{"compound": "a-In–Ga–Zn–O with cation ratio In:Ga:Zn = 5:1:6", "system": "O atom (bonded to 1 In and 3 Zn at 1.92 to 2.12 Å), defect-free, quenched sample 4", "method": "r²SCAN", "remark": "such values missed their lab check; a learned potential made the glass", "¹⁷O NMR quadrupolar coupling parameter C_Q [MHz]": -2.38, "quadrupolar asymmetry parameter η_Q": 0.20}
{"compound": "[111] asymmetric tilt GB, 19.1°, (-1 5 -4)/(-1 2 -1), in fcc Ir", "method": "r²SCAN", "remark": "not checked against measurements", "excess energy of the grain boundary per unit area [J m-2]": 1.98}
{"compound": "first transition state in the aqueous cleavage of the Hf-O bond of Hf(OH)3-OSi(OH)3 (a cluster model of a silicate of Hf) by HCl", "system": "3 further explicit waters, etchant at 1 mol/L, its parts already together, a path on which the metal first binds the new group; at this point: Hf-Cl forms", "method": "ωB97M-V/SMD//B3LYP-D4", "Hf(central)–O(leaving) Wiberg index": 0.74, "intrinsic atomic orbital (IAO) charge on the Hf center [e]": 1.79, "IAO atomic charge on the departing O atom [e]": -0.96, "Wiberg bond order of the Hf–Cl bond being formed": 0.13}
{"compound": "gaseous RuCl4⁺", "system": "doublet, cation of: ruthenium tetrachloride", "method": "PBE0-D3(BJ)//ωB97X-D3(BJ)", "E_el(quartet) − E_el(doublet) [eV]": 0.24}